[r2SCAN with HSE06 band edges] In2SnO5 (Cmcm), Sn vacancy defect: number of unpaired electrons (q = +4) = 2, number of unpaired electrons (q = +2) = 2
[r2SCAN+rVV10 with HSE06 band edges] rocksalt barium monoselenide, N atom occupying a Se lattice site: number of unpaired electrons (q = +3) = 2
[r2SCAN with HSE06 band edges] In6MoO12 (R-3), Mn atom occupying an In lattice site: number of unpaired electrons (q = +4) = 2
[r2SCAN with HSE06 band edges] AgNb3O8 (Ibam), O vacancy defect, 8j site at (0.11, 0.57, 0): number of unpaired electrons (q = +2) = 0.00, number of unpaired electrons (q = +1) = 1, number of unpaired electrons (q = 0) = 0.00
[r2SCAN with HSE06 band edges] dicalcium stannate (Ca2SnO4) (Pbam), Cl atom occupying an O lattice site, 4g (0.23, 0.05, 0): number of unpaired electrons (q = -1) = 0.00
[r2SCAN with HSE06 band edges] orthorhombic Ba2SiO4 (Pnma), interstitial Si: number of unpaired electrons (q = 0) = 0.00
[r2SCAN with HSE06 band edges] Li4TaNb3O12 (R3), Li on Nb's site, site 3a at 0 0 0.11 (remark: further charges may be stable): number of unpaired electrons (q = +2) = 0.00
[r2SCAN with HSE06 band edges] KTlO2 (R-3m), interstitial O: number of unpaired electrons (q = +2) = 2
[r2SCAN with HSE06 band edges] Cu2WO4 (P-1), O interstitial: number of unpaired electrons (q = 0) = 2
[r2SCAN with HSE06 band edges] Hf7TiO16 (P1), interstitial Ti (remark: further charges may be stable): number of unpaired electrons (q = +2) = 2
[r2SCAN with HSE06 band edges] monoclinic AlNbO4 (C2/m), V on Nb's site: number of unpaired electrons (q = -2) = 2
[r2SCAN with HSE06 band edges] ScGeSbO6 (P42nm), Sb vacancy: number of unpaired electrons (q = +3) = 2
[r2SCAN with HSE06 band edges] BaTe4O9 (C2/c), vanadium atom occupying a Te lattice site, site (0.11, 0.17, 0.28), multiplicity 8, Wyckoff letter f: number of unpaired electrons (q = -1) = 0.00
[r2SCAN with HSE06 band edges] M-type holmium orthotantalate, Co atom occupying a Ta lattice site: number of unpaired electrons (q = +2) = 4
[r2SCAN with HSE06 band edges] orthorhombic LaYO3 (Pnma), Y vacancy: number of unpaired electrons (q = -2) = 1
[r2SCAN with HSE06 band edges] Ca4NiO6 (R-3c), Ni-on-Ca antisite defect, on the 6a site, fractional coordinates 0, 0, 0.25 (remark: further charges may be stable): number of unpaired electrons (q = +2) = 0.00, number of unpaired electrons (q = 0) = 2
[r2SCAN with HSE06 band edges] Tl3BS3 (P21/m), interstitial B (remark: further charges may be stable): number of unpaired electrons (q = +1) = 0.00
[r2SCAN with HSE06 band edges] wurtzite-derived Mg2PN3, Sc atom occupying a Mg lattice site: number of unpaired electrons (q = -2) = 1
[r2SCAN with HSE06 band edges] CaTi2O5 (Pbam), Ni atom occupying a Ti lattice site, Wyck. 4h, x/a = 0.12, y/b = 0.64, z/c = 0.5 (remark: further charges may be stable): number of unpaired electrons (q = +3) = 5
[r2SCAN with HSE06 band edges] Hf2(CN2)N2 (P-3m1), interstitial Cu: number of unpaired electrons (q = +3) = 2, number of unpaired electrons (q = +1) = 0.00, number of unpaired electrons (q = -1) = 0.00
[r2SCAN with HSE06 band edges] Sr2ZnWO6 (P21/c), Zn vacancy (remark: The perfect crystal gains by a distortion that a defect or a carrier set off in another calculation, so it is probably unstable at 0 K, and these numbers are for the undistorted form): number of unpaired electrons (q = +4) = 0.00, number of unpaired electrons (q = +2) = 0.00, number of unpaired electrons (q = +1) = 1, number of unpaired electrons (q = 0) = 0.00, number of unpaired electrons (q = -2) = 0.00
[r2SCAN with HSE06 band edges] Zn2SiO4 (I-42d), Zn vacancy (remark: further charges may be stable): number of unpaired electrons (q = +2) = 0.00
[r2SCAN with HSE06 band edges] gamma-manganese tetraphosphide, O atom occupying a P lattice site, on the 4a site, fractional coordinates 0.2, 0.25, 0.44: number of unpaired electrons (q = +1) = 2
[r2SCAN with HSE06 band edges] In2Si2O7 (C2/m), interstitial O: number of unpaired electrons (q = +2) = 2